Within DFT-PBEsol, Pd2Ni2GeSi3 (space group Pm, #6) (ε_biax = +1% in the (001) plane) is found to have a DOS within ~0.2 eV of EF of 0.316 states/eV per atom, a strain energy Es of 1.963 meV/atom and a mean in-plane stress σ∥ (positive = tensile) of 2.355 GPa.
titanium nitride (using the HfN cell parameters) was studied in DFT-PBE, where its DOS within ~0.2 eV of EF equals 0.572 states/eV per atom and its average vF equals 5.575 10⁵ m/s.
Ba2TiTaO6 (space group P4/mmm, #123) was studied in DFT-PBEsol, where its DOS within ~0.2 eV of EF equals 0.229 states/eV per atom.
Within DFT-PBE, TaNbCN (space group Cm, #8) (pressurized to 4.5 GPa) is found to have a DOS within ~0.2 eV of EF of 0.514 states/eV per atom and an average vF of 3.404 10⁵ m/s.
InTlSe2 (space group I4/mcm, #140) (using the InScSe2 cell parameters) was studied in DFT-PBEsol, where its DOS within ~0.2 eV of EF equals 0.253 states/eV per atom.
Within DFT-PBE, CsCl-type MgRh (space group Pm-3m, #221) (remark: doubtful) is found to have a DOS within ~0.2 eV of EF of 0.640 states/eV per atom and an average vF of 5.753 10⁵ m/s.
Within DFT-PBE, NbSiC2 (space group P6_3mc, #186) is found to have a DOS within ~0.2 eV of EF of 0.439 states/eV per atom.
Within rSCAN, Zr2InC MAX phase (ε_biax = +1% in the (0001) plane) (remark: doubtful: the average over energy may be far from the value at the Fermi level itself, and can even change the other way) is found to have a DOS within ~0.2 eV of EF of 0.270 states/eV per atom.
Within revPBE, Ag2Cu3AuSn2 (space group Pm) is found to have a DOS within ~0.2 eV of EF of 0.265 states/eV per atom.
TiNiSi4 (space group Amm2, #38) (pressurized to 2 GPa) was studied in DFT (LDA), where its DOS within ~0.2 eV of EF equals 0.559 states/eV per atom.
Hf2Ir3Pt3B2 (space group P4mm) was studied in DFT-PBEsol, where its DOS within ~0.2 eV of EF equals 0.392 states/eV per atom.
Within DFT-r2SCAN, zirconium disilicide (space group Cmcm, #63) (under biaxial strain of +1% in the (001) plane, other dimensions fixed) is found to have a DOS within ~0.2 eV of EF of 0.213 states/eV per atom.